Computed values

NbAgNi4 (F-43m) was studied in HSE06, where its Poisson's ratio (Voigt–Reuss–Hill average) equals 0.325, its longitudinal wave velocity of the polycrystalline aggregate equals 5.736 km s⁻¹, its polycrystalline shear wave velocity equals 2.923 km s⁻¹ and its θ_D from elastic constants equals 421.5 K. Within SCAN, YAlN2 (P3m1) (-1.5% biaxial strain in the (10-10) plane) is found to have an atomic volume of 14.0 Å³ per atom.